{"formula": "KVS2 (potassium vanadium sulfide)", "sg": "Pna2_1, no. 33", "xc": "r²SCAN", "formation energy from the elements [eV per atom]": -1.26}
{"formula": "CuBe2AlSe4 (copper beryllium aluminum selenide)", "sg": "I-4, no. 82", "xc": "HSE", "formation energy from the elements [eV per atom]": -0.86}